DFT results

the gas-phase dissociative ionization e⁻ + Zn(Me-amd) → Zn + Me-amd⁺ (rearranged) + 2 e⁻, Me-amd: N,N'-dimethylacetamidinato by ωB97M-V//ωB97X-D3(BJ) (remark: not checked against measurements) -> thermochemical threshold energy at 0 K 9.30 eV
gas-phase dissociative ionization e⁻ + InCl2(NMe2) → InCl(NMe2) + Cl⁺ + 2 e⁻ by PBE0-D3(BJ)//ωB97X-D3(BJ) (remark: not checked against measurements) -> thermochemical threshold energy at 0 K 16.57 eV